Calculated properties

Compound, Space group, Method, Electron mass within layers [m_e], Electron density of states mass [m_e], Effective density of conduction states at 300 K [per cm³], Distance to the next conduction band [eV], Hole mass [m_e], Hole mass within layers [m_e]
C6H6CaCl2N2O, Pc, r2SCAN+rVV10, 2.2, 3.1, 1.3e+20, 0.03, 11, 7.8
YAtBr2, C2/m, r2SCAN+rVV10, 0.85, 0.96, 2.3e+19, 0.33, 3.4, 3.9